DFT results

* TaNiCu2 (P4/mmm, no. 123): PET-OMat-S (machine-learned potential) lowest optical phonon at the zone centre (negative if imaginary) 128.3 cm⁻¹